DFT results

PbLaCsF6 (space group No. 143), neutral La self-interstitial (La_i), 27-site supercell, all Δμ = 0 relative to the elemental phases / PET-OMat-S (machine-learned potential) / formation energy: -0.77 eV
Ni2CoVSi5 (space group No. 44), (010)-oriented surface, 7.6 Å thick / vdW-DF3-opt1 / density of states within about 0.2 eV of the Fermi level: 0.428 states/eV per atom
Pb4S2SeTe (space group No. 5) / HSE06 hybrid DFT / theoretical widest gap near the Fermi level: 0.901 eV / theoretical gap between filled and empty levels: 0.901 eV
Ga2Mg5Ca (space group No. 71) / r2SCAN+SOC / density of states within about 0.2 eV of the Fermi level: 0.342 states/eV per atom
RhBaTeO6, (11-20) film, ~8 Å thick, indexed on the ordered crystal's axes, outermost O replaced by S / GGA-PBEsol / mean distance to the nearest neighbour: 2.071 Å / height between the outermost atoms: 8.532 Å / distance from a replaced site to the nearest atom of the rest of the film: 2.201 Å
MnNa2GeO4 (space group No. 7), neutral Ge vacancy (V_Ge), supercell of 32 atoms / r2SCAN meta-GGA / mean outward shift of the defect site's first shell of neighbours: 0.456 Å / largest shift of a host atom: 0.965 Å
Hf6NiSe2 (space group P-62m) / r2SCAN meta-GGA / density of states within about 0.2 eV of the Fermi level: 0.483 states/eV per atom
Fr2PdF4 (space group P4/mmm) / HSE06 hybrid DFT / theoretical widest gap near the Fermi level: 4.216 eV / theoretical gap between filled and empty levels: 4.216 eV